First-principles data

compound	space group	method	remark	result
C18H26MgN8O10S2	No. 2	r2SCAN+rVV10	-	electron density-of-states effective mass 4.8 m_e; effective density of states for electrons at room temperature 2.6e+20 cm^-3; energy difference between the first and second conduction bands 0.15 eV; DOS effective mass m*_DOS (holes) 20 m_e; valence-band effective DOS at room temperature 2.2e+21 cm^-3; ΔE(VB1–VB2) 0.00 eV
Zr2Si	No. 140	r2SCAN meta-GGA	-	Drude plasma energy ħΩ_p 3.46 eV; Fermi-surface rms average of vF 4.52 ×10⁵ m/s; interconnect figure of merit ρλ 19.9 ×10⁻¹⁶ Ω m²; plasma frequency along the direction where it is lowest 2.77 eV; maximum plasma frequency 4.53 eV; resistivity × MFP along the best axis 12.3 ×10⁻¹⁶ Ω m²
Sr3Ni4Zn2	C2/m	r2SCAN meta-GGA	-	ħω_p (intraband, unscreened) 3.60 eV; smallest principal Drude plasma energy ħω_p 2.59 eV; lowest bulk plasmon energy 6.20 eV; localised surface plasmon Q factor (−ε1/ε2) for 633 nm light 0.28; solar absorptivity of the opaque material 42 %; daylight transmission at 10 nm thickness 34 %
RbPaGeO5	No. 15	r2SCAN shifted to the HSE06 gap with spin–orbit coupling	-	n (λ = 589 nm, E at 14° to a) 1.78; RI at 589 nm (along b) 1.81; n(589 nm) at 12° from c 1.84
C11H13Cl2N3OPt	P-1	r2SCAN+rVV10	-	electron m* at 10° relative to [101] 3.9 m_e; electron m* at 7° relative to [10−1] 4.9 m_e; effective mass of electrons (7° from the normal to the a–c plane) 40 m_e
ScAg4In	No. 191	r2SCAN meta-GGA	-	CIELAB lightness 74; a* value 17; yellowness (b*) -1; C* (CIELAB color) 17
AgGeTeSe	P4mm	r2SCAN+rVV10	-	volume-normalized absorption cross section of a small nanosphere in water (400–700 nm) 14 μm²/μm³; volume-normalized absorption cross section of a small nanosphere in water (700–1350 nm) 9.3 μm²/μm³
Ba3Pd8Pt	R-3m	r2SCAN meta-GGA	metallic, and in good metals electrons carry most of the heat	ratio of bulk modulus to shear modulus 3.24; speed of sound (longitudinal) 3.75 km s⁻¹; transverse elastic wave velocity vt 1.75 km s⁻¹; vm 1.97 km s⁻¹; Debye temperature (ΘD) 215 K; glass limit of κ_lat 0.54 W/mK
Cu3Al	No. 223	r2SCAN meta-GGA	-	calculated band gap Eg 0.00 eV
ZrPt5P	No. 123	r2SCAN meta-GGA	-	number of 4d electrons per zirconium atom in filled states 2.9; Zr 4d-band center vs. EF (occupied states) -4.34 eV; number of 5d electrons per platinum atom in filled states 8.9; Pt 5d-band center vs. EF (occupied states) -4.25 eV; number of 3p electrons per phosphorus atom in filled states 3.5; P 3p-band center vs. EF (occupied states) -6.56 eV
Sc3Pd4In4	No. 71	r2SCAN meta-GGA	-	number of 5p electrons per indium atom in filled states 2.2; In 5p-band center vs. EF (occupied states) -3.05 eV
C11H21AlO6	No. 2	r2SCAN+rVV10	-	mean Al Bader volume 4.1 Å^3; mean H Bader volume 7.1 Å^3; mean C Bader volume 8.9 Å^3; mean O Bader volume 15.1 Å^3
La2Cu4AuGa3	No. 115	r2SCAN meta-GGA	-	⟨q_Bader⟩(La) 1.57 e; ⟨q_Bader⟩(Cu) -0.40 e; ⟨q_Bader⟩(Au) -0.86 e; ⟨q_Bader⟩(Ga) -0.23 e
α-Gd2S3	-	r2SCAN meta-GGA	-	me* 0.44 m_e
Sr2FeInO5	Cmc21	r2SCAN+U	-	NN Fe–O separation 1.86 Å; NN In–O separation 2.18 Å; NN Sr–O separation 2.48 Å
LaRh2Al10	Cmcm	r2SCAN meta-GGA	-	enthalpy of formation -0.61 eV per atom